Computed values

Al2O3: α-Al2O3 with 1 O and 1 H added, in charge state −1, structure 6d7784; PBEsol; relative energy (starting structure = 0): -0.34 eV
NdIr3B2 [P6/mmm]; GGA-PBEsol; calculated density: 15.23 g cm⁻³; N(E_F): 0.42 per eV per atom
Ba3MgSe2S3(11-20) surface [P63/mcm]; r2SCAN+rVV10; E_surf: 0.5 J/m^2
CsBa3Si4 [P21/m]; GGA-PBE; calculated density: 4.07 g cm⁻³; formation energy with respect to competing phases: 88 meV/atom; crystal binding energy relative to isolated atoms: 3.36 eV/atom; N(E_F): 0.45 per eV per atom
alpha-gold monoselenide [C2/m]; r2SCAN+rVV10; calculated density: 9.75 g cm⁻³; formation energy with respect to competing phases: -54 meV/atom; crystal binding energy relative to isolated atoms: 3.34 eV/atom; N(E_F): 0.10 per eV per atom
MgGe14MoO32 [Cmmm]; HSE; calculated band gap in the presence of spin-orbit coupling: 3.07 eV
LiYGa4 [P-6m2]; GGA-PBE; formation energy from the elements: -0.5 eV/atom
BaTh2Au2(110) surface [I4/mmm]; r²SCAN; E_surf: 0.9 J/m^2
TiNF [R-3m]; r2SCAN+D4; formation energy from the elements: -2.4 eV/atom
ScMg3 [P63/mmc]; r²SCAN; formation energy from the elements: 0.0 eV/atom
TmTaO4 [P2/c]; r²SCAN (remark: 4f moments left out); net magnetization: 0.0 μ_B/atom
SrPtP(100) surface [P21/c]; r²SCAN; electron work function: 1.2 eV
niobium-doped WSe2 with a dopant concentration of 10^17.1 cm⁻³, annealed at 425 °C after growth at 1000 °C, an anion share of 0.3 and a hydrogen partial pressure of 10^−3.5 bar; r2SCAN (remark: in holes, at the solubility limit); base-10 logarithm of the doping limit per cm³: 21.02
F on a 3-fold site in a 4 nm HfO2 film over a 1.205 nm SiO2 interfacial layer with a +0.4 V dipole layer; HSE06 trap levels in a multiphonon trap-assisted tunnelling and Tsu-Esaki device model; log10 of the gate leakage current density in A/cm²: -5.24
Ga3InSb4 with −0.8% applied strain; GGA-PBEsol; mixing energy relative to the binary end members: 13.3 meV/atom
KLaBe4N4 [P4/nbm]; r²SCAN; net magnetization: 0.0 μ_B/atom